First-principles data

Ti6WRh5 (Cmmm) / r2SCAN / L* value: 81 / a*: -1 / b* value: 3 / CIELAB chroma: 3
BaSrPd10 (Pmmm) / r2SCAN / L* value: 80 / a*: 3 / b* value: 1 / CIELAB chroma: 3
Y2Pd3ZnGe4 (P-4m2) / r2SCAN / L* value: 75 / a*: 0.00 / b* value: 1 / CIELAB chroma: 1
MgPd6In8 (R-3) / r2SCAN / L* value: 80 / a*: -1 / b* value: 2 / CIELAB chroma: 2
Ca2PdBi2 (C2/m) / r2SCAN+rVV10 / L* value: 67 / a*: 2 / b* value: -1 / CIELAB chroma: 2
BaMgAg (P-62m) / r2SCAN / L* value: 84 / a*: 0.00 / b* value: 11 / CIELAB chroma: 11
CoGe2 (C2/m) / r2SCAN / L* value: 77 / a*: 0.00 / b* value: 2 / CIELAB chroma: 2
NbNiIrGa (I-4m2) / r2SCAN / L* value: 79 / a*: 3 / b* value: 3 / CIELAB chroma: 4
Sr2IrAl3 (P6_3/mmc) / r2SCAN / L* value: 76 / a*: -7 / b* value: 1 / CIELAB chroma: 7
Ta2Ni3Ir3 (Pmmm) / r2SCAN / L* value: 82 / a*: 0.00 / b* value: 0.00 / CIELAB chroma: 0.00
SrRuAsF (P4/nmm) / r2SCAN / L* value: 72 / a*: -6 / b* value: 12 / CIELAB chroma: 13
Y4Mg3Ag (P4/mmm) / r2SCAN / L* value: 77 / a*: 1 / b* value: 3 / CIELAB chroma: 3
TiV2Fe3 (P4/mmm) / r2SCAN / L* value: 75 / a*: 2 / b* value: -2 / CIELAB chroma: 3
Ca2IrGe3 (Fmmm) / r2SCAN / L* value: 70 / a*: 8 / b* value: 0.00 / CIELAB chroma: 8
Ag3Al5 (Amm2) / r2SCAN / L* value: 90 / a*: 1 / b* value: 1 / CIELAB chroma: 2
ScPd2Cu (Fm-3m) / r2SCAN / L* value: 73 / a*: -3 / b* value: 0.00 / CIELAB chroma: 3
Sr2PdZn3Sn4 (P-4m2) / r2SCAN / L* value: 77 / a*: -4 / b* value: -3 / CIELAB chroma: 5
Sr2Pt3Ge5 (Ibam) / r2SCAN / L* value: 77 / a*: 1 / b* value: 5 / CIELAB chroma: 5
Zr2MoRu (P4/mmm) / r2SCAN / L* value: 78 / a*: 1 / b* value: 6 / CIELAB chroma: 6
Pd5PtAu2 (Pbam) / r2SCAN / L* value: 85 / a*: 2 / b* value: 3 / CIELAB chroma: 3
TmCo2Ge2 (I4/mmm) / r2SCAN / L* value: 71 / a*: 4 / b* value: -2 / CIELAB chroma: 4
La2Ru2Si2B (C2/m) / r2SCAN / L* value: 73 / a*: -3 / b* value: 2 / CIELAB chroma: 3
AgAu6In (Amm2) / r2SCAN / L* value: 87 / a*: 0.00 / b* value: 15 / CIELAB chroma: 15
Sc3Al2Ge4 (C2/m) / r2SCAN / L* value: 78 / a*: -2 / b* value: 3 / CIELAB chroma: 4
Sr2MgCu4Si3 (P-4m2) / r2SCAN / L* value: 76 / a*: 4 / b* value: 7 / CIELAB chroma: 8
CaY2Zn (P4/mmm) / r2SCAN / L* value: 83 / a*: -5 / b* value: 11 / CIELAB chroma: 13
CuAl2-type AgIn2 / r2SCAN / L* value: 93 / a*: -1 / b* value: 2 / CIELAB chroma: 2
SrGa2Ge (Pnma) / r2SCAN / L* value: 81 / a*: -1 / b* value: 4 / CIELAB chroma: 4
Sc2Pd3Ag3 (P6_3/mmc) / r2SCAN / L* value: 81 / a*: -2 / b* value: 3 / CIELAB chroma: 3
YTe2 (Immm) / r2SCAN+rVV10 / L* value: 61 / a*: 14 / b* value: 4 / CIELAB chroma: 15
Ba2TaAs3 (Cmcm) / r2SCAN+rVV10 / L* value: 66 / a*: 2 / b* value: -2 / CIELAB chroma: 3
YScNi2Si4 (Amm2) / r2SCAN / L* value: 76 / a*: -2 / b* value: 2 / CIELAB chroma: 2